Computed values

monoclinic Sn2PtSe6 (C2/m)
functional: rev-vdW-DF2
volume: 24.3 Å³ per atom

orthorhombic GeSi9C2 (Pmm2), v_Si (q = 0) (site 6 of 9), relative to the pure elements, supercell of 48 atoms
functional: OFR2
remark: doubtful: it includes the strain energy of another functional's geometry
defect formation energy: 2.07 eV

tetragonal SrPtAl2Si (I4mm)
functional: SCAN+rVV10
density of states within about 0.2 eV of the Fermi level: 0.341 states/eV per atom

rhombohedral LaCuO3, P_Cu, substituted fraction x = 1/8
functional: GGA-PBEsol
remark: doubtful
substitution energy: -5.89 eV

trigonal AgMnSe2(10-10) slab (P-3m1), thickness t = 13.0 Å
functional: r2SCAN meta-GGA
work function: 5.50 eV

orthorhombic FeCuSb2Te2 (Pmc2_1)
functional: GGA-PBEsol
remark: not the ground state
density of states within about 0.4 eV of the Fermi level: 0.639 states/eV per atom
spin polarisation near the Fermi level: -57.64 %
shear modulus (Hill average): 15.68 GPa
Young's modulus (Hill average): 42.42 GPa
highest zone-centre vibration of the computed cell: 237.1 cm⁻¹
largest spin moment on one atom: 2.389 μB

cubic HfRuCoAl(110) slab (F-43m), thickness t = 8.6 Å
functional: HISS
remark: doubtful: it includes the strain energy of another functional's geometry
surface energy: 2.90 J/m²

trigonal GaAl3N3Sb (P3m1), 2D sheet, 1-layer slab
functional: HISS+SOC
calculated band gap: 0.00 eV

Sr3MgY3S8 (R-3m), neutral C interstitial, 30-atom cell
functional: HSE12s
density of states within about 0.4 eV of the Fermi level: 0.099 states/eV per atom

tetragonal MgLaSb2 (P4/nmm)
functional: BLYP
density of states within about 0.4 eV of the Fermi level: 0.459 states/eV per atom

monoclinic In3GaSe4 (Cm)
functional: PET-OMAD-S+D3(BJ) (machine-learned potential)
lowest optical phonon at the zone centre (negative if imaginary): 21.41 cm⁻¹

monoclinic Nb3S (C2), Se_S, substituted fraction x = 1/8
functional: GGA-PBEsol
density of states within about 0.4 eV of the Fermi level: 0.642 states/eV per atom

monoclinic HfMnO4 (P2/c)
functional: HSE06 hybrid DFT
remark: not the ground state
calculated widest gap near the Fermi level: 2.438 eV
calculated gap between filled and empty levels: 2.438 eV
largest spin moment on one atom: 2.917 μB

orthorhombic MgNi2H3(110) slab (Cmce), thickness t = 9.9 Å
functional: r2SCAN+rVV10
remark: doubtful: it includes the strain energy of another functional's geometry
surface energy: 1.29 J/m²

monoclinic FeNiSe4 (C2/m)
functional: HSEsol
net moment: 0.37 μB per atom

Pt3In (I4/mmm)
functional: OFR2
remark: doubtful: it includes the strain energy of another functional's geometry
energy of formation: -0.32 eV per atom

monoclinic Be2ZnCd2SSe4 (Cm)
functional: HSE06 hybrid DFT
energy of mixing from Be2Cd3SSe4 and Be2Zn3SSe4 in the Imm2 structure: 6.065 meV/atom

antiperovskite tetramanganese nitride, In_Mn (12-fold site), substituted fraction x = 1/32
functional: r2SCAN meta-GGA
density of states within about 0.4 eV of the Fermi level: 0.694 states/eV per atom
spin polarisation near the Fermi level: -46.18 %
net spin moment of the cell: 106.8 μB
largest spin moment on one atom: 4.023 μB

CaLa3Pt8 (Cm)
functional: HSE12s
density of states within about 0.4 eV of the Fermi level: 0.424 states/eV per atom

delafossite ScAgO2(11-20) slab, thickness t = 9.6 Å
functional: HSE06 hybrid DFT
surface energy: 1.03 J/m²

tetragonal Sc5MnCu4 (P4/mmm)
functional: GGA-PBEsol
transverse speed of sound in a polycrystal: 2.732 km/s
elastic Debye temperature: 358.8 K

triclinic Ag2AlAsS4 (P1), P_As, substituted fraction x = 1/4
functional: HSE06 hybrid DFT
remark: doubtful: it includes the strain energy of another functional's geometry
substitution energy: -0.01 eV

trigonal Nb5MoN6 (P-31m)
functional: GGA-PBEsol
bulk modulus: 339 GPa

tetragonal Ca2CoNi3P4 (P-4m2), v_Co (q = 0), 40 atoms/cell
functional: r2SCAN meta-GGA
density of states within about 0.4 eV of the Fermi level: 0.455 states/eV per atom
spin polarisation near the Fermi level: -3.09 %
net spin moment of the cell: 4.731 μB
largest spin moment on one atom: 1.282 μB